compound, space group, system, theory, remark, result
Ti3NbAl2C2, P3m1, -, DFT (r2SCAN), -, total magnetic moment per atom 0.0 μB/atom
ZrSnO4, P2/c, "temperature: 900, bands: hse06, carriers: electrons, doping: 19", r²SCAN's bands fitted to HSE06's (with spin-orbit coupling), -, "energy gap E_g of the band structure used, at the HSE06+SOC level 5.25 eV"
MgHg2Te3, Cc, -, Boltzmann equation in r²SCAN+rVV10, -, "max/min LTC anisotropy at 300 K (DFT-r2SCAN + BTE) 1.25; worst-direction phonon thermal conductivity k_ph at 300 K (Boltzmann transport, r2SCAN) 0.40 W m⁻¹ K⁻¹; mean relative spectral width of the phonon modes at 300 K from Boltzmann transport theory at the r²SCAN level 7.60 %; average lattice thermal conductivity at 300 K (r2SCAN+rVV10) 0.44 W m⁻¹ K⁻¹"
BaAg4Ge2, R-3m, -, DFT (r2SCAN), -, density ρ 7.64 g/cm^3; formation energy ΔE_cp relative to the most competing phases 97 meV per atom; crystal binding energy relative to isolated atoms 3.21 eV atom⁻¹; density of states at the Fermi level 0.33 per eV per atom
Ca2ZrTiGe2O10(10-2) surface, P-1, -, DFT (r2SCAN), -, surface energy per unit area 1.0 J m⁻²
beta-gold monoselenide, C2/m, -, r²SCAN+rVV10, without scattering by electrons, "κ_ph,a (300 K, r2SCAN BTE) 2.22 W m⁻¹ K⁻¹; component of the lattice thermal conductivity tensor along b at 300 K (DFT-r2SCAN, BTE) 12.93 W m⁻¹ K⁻¹; c-axis lattice thermal conductivity at 300 K from the Boltzmann transport equation with r2SCAN 6.08 W m⁻¹ K⁻¹; average lattice thermal conductivity κ_L at 300 K without isotope scattering (Boltzmann transport equation, r2SCAN) 7.02 W m⁻¹ K⁻¹; κ_L along the highest-κ direction at 300 K (r2SCAN, BTE) 12.93 W m⁻¹ K⁻¹"
Sr2CrNbO6(11-22) surface, P63/mmc, -, r²SCAN+U, may be polar, surface energy per unit area 1.5 J m⁻²
Tb2Hf2O5Se2, I4/mmm, -, DD-RSH-CAM, 4f levels left out, theoretical excess of the smallest direct bandgap over the fundamental bandgap at the DD-RSH-CAM level 0.00 eV
K2SnSe3, P-1, -, "derived from AMSET without the carriers' screening of phonons (r²SCAN's bands fitted to HSE06's, with spin-orbit coupling), and from the phonons' Boltzmann equation (r²SCAN+rVV10)", -, peak n-type ZT at 900 K with the lattice thermal conductivity scaled from 300 K 0.455
Mg4CuIn, I422, (321) surface, DFT (r2SCAN), -, surface energy per unit area 0.7 J m⁻²
Sc3IrB7, Cmcm, -, DFT (r2SCAN), -, total magnetic moment per atom 0.0 μB/atom
CaRu2SiC, Cmcm, -, DFT (r2SCAN), -, atomic volume 15 Å³/atom